Simulation summary

crystal; system; functional; remark; soft-mode frequency along a [cm-1]; soft-mode frequency along b [cm-1]; soft-mode frequency along c [cm-1]; soft-mode share of the ionic permittivity along a; soft-mode share of the ionic permittivity along b; soft-mode share of the ionic permittivity along c
Mg/La co-doped CaTiO3 perovskite (1 Mg replacing Ti and 2 La replacing Ca per 8 f.u.); lowest-energy config. found, stress = 0, SG P1, pseudocubic a ≤ b ≤ c; LDA; "the same calculation in r2SCAN+rVV10 missed its lab check; the perovskite cell's tilts and polarity may come from its cation order; functionals disagree on how polar it is; the cell is polar, so this may be a frozen ferroelectric's response"; 95; 86; 142; 0.11; 0.35; 0.25